First-principles data

Rb3TaSe2Po2 (Fmm2), (110) surface, 8.5 Å film
functional: DFT (LDA)
computed lowest direct band-gap energy E_dir: 1.621 eV

tetragonal Cs2AgCl7 (I4/mmm), (0 1 0) facet, 7.6 Å film
functional: hybrid DFT (HSE06)
computed lowest direct band-gap energy E_dir: 1.998 eV

rhombohedral magnesium orthovanadate (R-3m)
functional: DFT (LDA)
computed lowest direct band-gap energy E_dir: 3.490 eV
lab value: Mg3V2O8 (Cmce): optical gap 3.85 eV (fundamental absorption boundary, optical absorption)

orthorhombic dimagnesium silicate (Fddd), (0 1 0) facet, 7.0 Å film
functional: hybrid DFT (HSE06)
computed lowest direct band-gap energy E_dir: 5.059 eV
lab value: bulk Mg2SiO4 (forsterite, Pnma): band gap 8.4 eV (single crystal)

monoclinic ordered WSSe0.5Te0.5 (Cm), freestanding sheet, 1 layer
functional: rev-vdW-DF2
computed lowest direct band-gap energy E_dir: 1.482 eV

WSi2C3 (I-4m2), (100) surface, 6.2 Å film
functional: hybrid DFT (HSE06)
computed lowest direct band-gap energy E_dir: 0.779 eV

monoclinic BaSn2O3 (C2/c)
functional: hybrid DFT (HSE06)
computed lowest direct band-gap energy E_dir: 2.285 eV

orthorhombic ordered PbSe0.75Te0.25 (Imm2), (1 0 0) facet, 15.5 Å film
functional: HISS+SOC
computed lowest direct band-gap energy E_dir: 0.263 eV